Simulation summary

| compound | system | method | remark | P$_{min}$ (q = +3, E$_F$ at VBM), lowest principal value of the elastic dipole tensor P$_{ij}$ (P > 0 for expansion) [eV] | intermediate principal value of the elastic dipole tensor (positive = expansive) for charge state +3, Fermi level at the VBM [eV] | maximum eigenvalue of the elastic dipole tensor P$_{ij}$ for q = +3 and E$_F$ = E$_{VBM}$ (positive = expansive) [eV] |
|---|---|---|---|---|---|---|
| monoclinic Ga$_2$O$_3$ | substitutional W on the Ga site ($\mathrm{W_{Ga}}$), lowest-energy structure taken separately for each charge | HSE06 hybrid DFT | not checked against measurements | 3.7 | 10.7 | 11.1 |